Computed values

PET-OMAD-S (machine-learned potential) run on SnSi2 (space group I4/mmm) finished: volume = 18.8 A^3/atom